Computed values

r2SCAN+rVV10 with HSE06 band edges gives F-43m BP(111)B on Pmc21 InGaN2(010) [wurtzite (10-10)] a valence band lineup (BP measured from InGaN₂) of 0.695 eV and a conduction band lineup (BP measured from InGaN₂) of 1.05 eV.
r2SCAN+rVV10 with HSE06 band edges gives tetragonal SnO₂(110) with a monoclinic CuNbO₃(110) overlayer a valence band lineup (CuNbO₃ measured from SnO₂) of 2.44 eV and a conduction band lineup (CuNbO₃ measured from SnO₂) of 1.83 eV.